Task: estimate the LDA result for Pt3Se5S (R3, no. 146) (remark: doubtful: it includes the strain energy of another functional's geometry).
Answer: formation energy -0.43 eV per atom